First-principles data

orthorhombic MnRhP (Pnma)
functional: r²SCAN
DOS at EF: 0.36 per eV per atom

1T-VSeS
functional: r2SCAN+rVV10
μ0M: 0.21 T
spin polarization at the Fermi level: 79 %

monoclinic Ba₅Bi₅O₁₃ (C2)
functional: r²SCAN
ρ: 7.65 g cm⁻³

triclinic MnMoF₆ (P-1)
functional: r2SCAN+U
maximum spin moment within an atomic sphere: 4.21 μB